First-principles data

amorphous SiO2 with 4.1 OH per nm², reaction Ru(tmm)(CO)3 → Ru(tmm)(CO)2* + CO (Ru(tmm)(CO)3 = tricarbonyl(trimethylenemethane)ruthenium) at a full inhibitor layer of 1,3-dimethylimidazol-2-ylidene (bound by IMe + H* → C5H9N2*; 0.7 per nm²), 1.45 nm² cell, gas at 10 Pa / transition-state theory on ωB97M-V//r²SCAN+rVV10 (remark: not checked against measurements; from a constrained structure, not a true saddle; one patch of a glass that a learned potential made; the slab has a lower form; with estimated vibrations) / log10 of the net rate per site in s⁻¹ at 150 °C, for this reaction in the absence of competing ones -13.2 / log10 of the net rate per site in s⁻¹ at 250 °C, for this reaction in the absence of competing ones -11.0 / log10 of the net rate per site in s⁻¹ at 350 °C, for this reaction in the absence of competing ones -9.5